First-principles data

the zirconium gallium oxide Zr₅Ga₃O in P6₃/mcm was studied in DFT (LDA), where its density of states within about 0.4 eV of the Fermi level equals 0.631 states/eV per atom.
Within HSE12s, the V_{O}× defect (next to 1 Al and 1 Ti) in strontium titanium aluminum oxide Sr₃Ti₂AlO₉ in P3̄m1 (45-atom cell) is found to have a density of states within about 0.4 eV of the Fermi level of 0.211 states/eV per atom.